Computed values

Task: estimate the DD-PBE0 result for O interstitial in low-density amorphous InGaZnO<sub>4</sub> (5.24 g/cm³) (at a site where it rests at charge 0 as a peroxide ion, with O bonded to Ga at 1.99 Å, In at 2.21 Å, and O bonded to Zn at 2.07 Å, In at 2.25 Å, Zn at 2.29 Å, Fermi level at the conduction band minimum, against ½O2) (remark: a learned potential made the glass; not checked against measurements, and a related check on crystals missed; a single hole may be bound too weakly; one site in one model; a lower form of another sort isn't counted).
Answer: formation energy (charge -1) -0.04 eV

Q: What does optB88-vdW//rev-vdW-DF2 give for Si<sub>2</sub> on the (0001) surface of ruthenium (remark: the same calculation in rev-vdW-DF2 missed its lab check; an adsorbate's atoms are at most weakly bonded to each other)?
A: The formation energy (against SiH4(g) and H2(g)) is -2.09 eV.